Calculated properties

According to r²SCAN (CP2K, relaxed), the silicon migration pathway O–Si(IV)–O at the interface between (001) silicon and SiO2 (model A, around site 18, 144° and 154° Si–O–Si angles) has a formation energy relative to the atom in crystalline Si of 2.82 eV and a migration barrier of 1.80 eV.
According to PET-MAD (a learned potential), P migration along O-Si⁴⁺-O at the Si(110)/SiO2 interface under -6.0% strain (model C, around site 4, Si-O-Si angles 129° and 130°) has a formation energy relative to the atom in crystalline Si of 4.88 eV and an energy change in the hop of -0.384 eV.
At the PET-MAD (a learned potential, repeats: 2x2x1) level, O migration along Si²⁺–NH–Si⁴⁺ (NH substituting for O) at the Si(001)/SiO2 interface under +1.5% strain (model B, across 22, ∠Si–O–Si = 151°) shows a formation energy relative to the atom in crystalline Si of 2.47 eV and a migration barrier of 1.42 eV.
At the HSE level, the silicon jump along the CH2-Si⁴⁺-O linkage in model A of the interface between (001) silicon and SiO2 (CH2 in place of one oxygen atom, around site 7, Si-O-Si bond angles of 131° and 134°) shows a formation energy relative to the atom in crystalline Si of 4.79 eV, an energy change in the hop of -1.34 eV and a migration barrier of 0.885 eV.
At the r²SCAN (CP2K, relaxed) level, C hopping along Sn(for Si⁰)-Si³⁺-O at a Si(110)/SiO2 interface, model G (entry 7: Si-Si 2.42 Å, Si-O-Si 128°) at -2.0% strain shows a formation energy relative to the atom in crystalline Si of 1.78 eV and an energy change in the hop of 1.77 eV.
At the PET-MAD (a learned potential) level, Be hopping along O-Si⁴⁺-O in amorphous SiO2, model E (around 50: Si-O-Si 125° and 131°) shows a formation energy relative to the atom in crystalline Si of 0.913 eV and a migration barrier of 1.26 eV.
According to PET-MAD (a learned potential), an elementary Pb diffusion step along the Si⁰–Sn–O linkage (substitutional Sn at the Si³⁺ position) at the interface between (001)-oriented silicon and SiO2 (structural model A, entry 1, with Si–Si of 2.39 Å and Si–O–Si of 118°) has a formation energy relative to the atom in crystalline Si of 2.83 eV and an energy change in the hop of -3.31 eV.
At the PET-MAD (a learned potential) level, boron moving along Si³⁺–O–Si³⁺ bridge no. 21 (bond angle 139°) at the interface between SiO2 and (110)-oriented silicon (model E) shows a formation energy relative to the atom in crystalline Si of 2.50 eV and an energy change in the hop of 0.124 eV.
At the PET-MAD (a learned potential) level, Ge hopping along Si⁰-Si¹⁺-O at a Si(110)/SiO2 interface, model G (entry 50: Si-Si 2.38 Å, Si-O-Si 150°) at -4.0% strain shows a formation energy relative to the atom in crystalline Si of 3.60 eV and an energy change in the hop of -0.826 eV.
At the PET-MAD (a learned potential) level, Ge hopping along Si¹⁺-O-Pt(for Si⁴⁺) at a Si(110)/SiO2 interface, model D (across 16: Si-O-Si 140°) shows a formation energy relative to the atom in crystalline Si of 1.26 eV and an energy change in the hop of 0.100 eV.
At the PET-MAD (a learned potential) level, Si hopping along O-Ge(for Si⁴⁺)-O at a Si(110)/SiO2 interface, model D (around 28: Si-O-Si 158° and 135°) at +4.5% strain shows a formation energy relative to the atom in crystalline Si of 2.18 eV and an energy change in the hop of -0.788 eV.
According to PET-MAD (a learned potential), interfacial tellurium migration via the Si⁰-Si²⁺-O route in Si(001)/SiO2 (structural model A, entry 10, d_Si-Si = 2.37 Å, θ_Si-O-Si = 138°) has a formation energy relative to the atom in crystalline Si of 1.66 eV and a migration barrier of 0.0894 eV.
At the HSE06 (VASP, on relaxed structures, arrangements: 3) level, As hopping along Si⁰-Si²⁺-O at a Si(001)/SiO2 interface, model A (entry 4: Si-Si 2.37 Å, Si-O-Si 126°) at -3.5% strain shows a formation energy relative to the atom in crystalline Si of 3.53 eV and an energy change in the hop of 0.328 eV.
At the PET-MAD (a learned potential) level, Si hopping along Si⁰-C(for Si¹⁺)-O at a Si(110)/SiO2 interface, model G (entry 55: Si-Si 2.34 Å, Si-O-Si 150°) at -3.0% strain shows a formation energy relative to the atom in crystalline Si of 3.38 eV and an energy change in the hop of -2.32 eV.
According to r²SCAN (CP2K, relaxed), H hopping along P(for O)-Si⁴⁺-CH2(for O) in amorphous SiO2, model E (around 31: Si-O-Si 120° and 120°) has a formation energy relative to the atom in crystalline Si of -2.69 eV and a migration barrier of 2.70 eV.
At the r²SCAN (VASP, relaxed, arrangements: 3) level, carbon migration along the Si⁰–Si³⁺–O pathway in model A of the interface between (110) silicon and SiO2 (entry 8, with Si–Si bond length 2.34 Å and Si–O–Si bond angle 134°) under an applied strain of -5.0% shows a formation energy relative to the atom in crystalline Si of 0.388 eV and an energy change in the hop of 3.73 eV.
At the HSE level, Pb hopping in a-SiO2 (path Ge–O–Sn, Ge and Sn co-substituted for Si⁴⁺, model A, across 18, θ(Si–O–Si) = 132°) shows a formation energy relative to the atom in crystalline Si of 0.0854 eV and an energy change in the hop of -1.11 eV.
At the HSE level, As migration along the Si⁰-Sn-O path with Sn replacing Si²⁺ at the Si(001)/SiO2 interface (model A, entry 32, Si-Si bond length 2.36 Å, Si-O-Si bond angle 142°) shows a formation energy relative to the atom in crystalline Si of 0.63 eV, an energy change in the hop of 1.31 eV and a migration barrier of 2.59 eV.
At the PET-MAD (a learned potential) level, the O-Si(4+)-CH2 jump of Ge in amorphous SiO2 model E (O replaced by CH2, around 31, θ(Si-O-Si) = 120° and 120°) shows a formation energy relative to the atom in crystalline Si of 3.22 eV and a migration barrier of 1.26 eV.
At the PET-MAD (a learned potential) level, Pb migration along the O–Ge–O path (Ge replacing Si⁴⁺) at the Si(001)/SiO2 interface under +0.7% strain (model A, around site 8, Si–O–Si angles of 134° and 125°) shows a formation energy relative to the atom in crystalline Si of 1.02 eV and an energy change in the hop of -0.759 eV.
At the PET-MAD (a learned potential) level, the Si⁴⁺–O–Si⁴⁺ diffusion path of antimony across site 1 (Si–O–Si = 119°) in a-SiO2 structure A shows a formation energy relative to the atom in crystalline Si of 3.46 eV and an energy change in the hop of -0.161 eV.
At the PET-MAD (a learned potential) level, O hopping along Ge(for Si⁴⁺)-BH(for O)-Si⁴⁺ in amorphous SiO2, model A (across 48: Si-O-Si 174°) at +2.0% strain shows a formation energy relative to the atom in crystalline Si of 0.483 eV and an energy change in the hop of -1.26 eV.
According to PET-MAD (a learned potential), an elementary boron diffusion step along Ge–O–C at the interface of SiO2 with Si(001) (model B, strained by +2.0%, substitutional germanium at Si²⁺ and carbon at Si³⁺, crossing bridge 19 with a Si–O–Si bond angle of 148 degrees) has a formation energy relative to the atom in crystalline Si of 1.47 eV and an energy change in the hop of -0.867 eV.
According to HSE, F hopping along Si³⁺-O-Si³⁺ at a Si(110)/SiO2 interface, model D (across 13: Si-O-Si 137°) has a formation energy relative to the atom in crystalline Si of -2.17 eV, an energy change in the hop of 0.278 eV and a migration barrier of 2.98 eV.
According to PET-MAD (a learned potential), Hg migration along O-Si⁴⁺-O at the Si(111)/SiO2 interface under -1.5% strain (model E, around site 1, Si-O-Si angles 121° and 128°) has a formation energy relative to the atom in crystalline Si of -1.54 eV and a migration barrier of 5.24 eV.
According to PET-MAD (a learned potential), the sulfur migration step along a linkage running from substitutional Ge at the Si(0) position through Si(II) to O at the interface between Si(111) and SiO2 (model C, entry no. 45, r(Si–Si) = 2.42 Å, θ(Si–O–Si) = 139°) has a formation energy relative to the atom in crystalline Si of -2.03 eV, an energy change in the hop of 2.57 eV and a migration barrier of 3.59 eV.
According to PET-MAD (a learned potential), O hopping along Si²⁺-NH(for O)-Ge(for Si²⁺) at a Si(001)/SiO2 interface, model A (across 10: Si-O-Si 139°) at +2.5% strain has a formation energy relative to the atom in crystalline Si of 2.58 eV and a migration barrier of 0.254 eV.
At the HSE level, S hopping along Si⁰-Si²⁺-O at a Si(001)/SiO2 interface, model B (entry 45: Si-Si 2.33 Å, Si-O-Si 149°) shows a formation energy relative to the atom in crystalline Si of -0.752 eV, an energy change in the hop of 2.46 eV and a migration barrier of 2.70 eV.
According to HSE, Ge migration along the O–C–O path (C replacing Si⁴⁺) at the Si(110)/SiO2 interface under +4.0% strain (model A, around site 12, Si–O–Si angles of 131° and 129°) has a formation energy relative to the atom in crystalline Si of 2.11 eV, an energy change in the hop of 0.0428 eV and a migration barrier of 2.46 eV.
According to PET-MAD (a learned potential), the Si⁴⁺→O→Al hop of Na in Al-substituted a-SiO2 (Al on Si⁴⁺ site, model B, across no. 2, θ(Si–O–Si) = 117°) has a formation energy relative to the atom in crystalline Si of -5.71 eV and an energy change in the hop of -0.00317 eV.
At the r²SCAN (CP2K, relaxed) level, O–Si⁴⁺–O hop of Rb in a-SiO2 (model D, site 16, θ(Si–O–Si) = 115°, 123°) shows a formation energy relative to the atom in crystalline Si of -3.80 eV and an energy change in the hop of -1.28 eV.
At the PET-MAD (a learned potential) level, thallium moving along the Si³⁺–O–Si³⁺ bridge (no. 21, bond angle 146°) at a rough boundary between (001)-oriented silicon and SiO2 shows a formation energy relative to the atom in crystalline Si of -1.94 eV and a migration barrier of 5.02 eV.